Calculated properties

TaW2Mo [F-43m, No. 216], neutral Mo-on-W antisite defect (next to 4 Mo and 4 W), 32-atom supercell by HSE12s => DOS near E_F (about ±0.4 eV) 0.386 states/eV per atom
Co3NiCu3 [I4mm, No. 107] by DFT-r2SCAN => DOS near E_F (about ±0.2 eV) 0.725 states/eV per atom, spin polarization P close to the Fermi level -60.19 %, maximum local spin moment 1.967 μ_B
YbPtGe [Pnma], (001) surface, 3.7 Å film by DFT-PBEsol => surface formation energy 1.29 J m-2
HfPt4In [P2_1/m, No. 11] by SOGGA11 => DOS near E_F (about ±0.4 eV) 0.359 states/eV per atom
HfZr2PtTe8 [P3m1, No. 156], Se-on-Te substitution (site 3 of 8), site fraction 1/32 by r2SCAN+D3(BJ) => DOS near E_F (about ±0.4 eV) 0.230 states/eV per atom
TaW5 [C2/m], (110) surface, 9.0 Å film by DFT-r2SCAN => DOS near E_F (about ±0.2 eV) 0.728 states/eV per atom
Cu2ZnGeTe4 [I-4], Nb substituting for Ge, 1 in 4 by DFT-r2SCAN => energy of substitution 0.22 eV
CaRhNiSi2 [I-4m2, No. 119], neutral interstitial O atom, 25-atom supercell by DFT-PBEsol => DOS near E_F (about ±0.4 eV) 0.495 states/eV per atom
rhombohedral Ba2BiTaO6, Lu-on-Ta substitution, site fraction 1/4 by DFT-HSE06 (remark: doubtful) => net magnetic moment of the simulation cell (spin only) 0.250 μ_B, maximum local spin moment 0.027 μ_B
Cs2TlCl5 [I4mm, No. 107], (100)-oriented surface, film 11.6 angstroms in thickness by DFT-r2SCAN => calculated direct gap E_g,dir 2.733 eV
MgCd2Zn3Se6 [P3m1, No. 156], neutral Mg-on-Cd antisite defect (site 1 of 2), 36-atom supercell by DD-RSH-CAM => calculated max. energy gap near E_F 2.445 eV, calculated energy separation between the highest filled and lowest empty states 2.445 eV
TlCuHfS3 [Cmcm, No. 63], (110)-oriented surface, film 7.1 angstroms in thickness by PET-OMAD-S (machine-learned potential) => surface formation energy 0.51 J m-2
KTaN2 [I-42d, No. 122], (110)-oriented surface, film 8.2 angstroms in thickness by sX-LDA (remark: doubtful: it includes the strain energy of another functional's geometry) => surface formation energy 1.90 J m-2
ZrTaNb4W2S16 [Amm2, No. 38] by TASK => DOS near E_F (about ±0.4 eV) 0.405 states/eV per atom
MgGa2 [P6_3/mmc, No. 194], (0001)-oriented surface, film 13.6 angstroms in thickness by optB88-vdW => workfunction 4.45 eV
SrPbTi2O6 [C2/m, No. 12], neutral O vacancy defect (site 1 of 6), 40-atom supercell by vdW-DF-cx => calculated max. energy gap near E_F 2.044 eV, calculated energy separation between the highest filled and lowest empty states 0.494 eV; vs experiment: Pb0.5Sr0.5TiO3 (alloy): optical gap 3.55 eV (film)
Ag4Hg2Sn2SeS7 [P1, No. 1] by DFT-r2SCAN => volumetric mass density 5.669 g/cm^3, nearest-neighbor distance averaged over all atoms 2.472 Å, a 6.818 Å, b-axis length 7.239 Å, c 8.151 Å, average nearest-neighbor distance around Se (CN = 4) 2.646 Å
Li3SmBi2 [P-3m1], (10-10) surface, 8.1 Å film by PBEsol+SOC => surface formation energy 0.85 J m-2
Mg2ScTiRh2Pt2 [P-42m] by AM05 (remark: doubtful: it includes the strain energy of another functional's geometry) => E_mix (ref. MgScRhPt and MgTiRhPt, both P-42m) 12.21 meV/atom
TiV5W6 [Immm, No. 71], (001)-oriented surface, film 19.5 angstroms in thickness by r2SCAN+SOC (remark: doubtful: it includes the strain energy of another functional's geometry) => surface formation energy 3.12 J m-2
CaAg2Se2 [P-3m1, No. 164], (11-20)-oriented surface, film 4.3 angstroms in thickness by DFT-HSE06 => EA 3.24 eV
MnFe4Al3 [P4/mmm, No. 123] by PET-OMat-S (machine-learned potential) => elastic constant C44 142.6 GPa, polycrystalline Poisson's ratio ν (Hill average) 0.266, longitudinal sound velocity v_l (polycrystalline) 6.859 km s⁻¹, transverse elastic wave velocity in the polycrystal 3.871 km s⁻¹, θ_D^el 566.6 K
ZrNi2Si2 [I4/mmm, No. 139] by vdW-DF-cx => calculated energy band gap 0.00 eV
Pd4Te [P-42_1c, No. 114], (001)-oriented surface, film 8.6 angstroms in thickness by PET-OMat-S (machine-learned potential) => surface formation energy 0.92 J m-2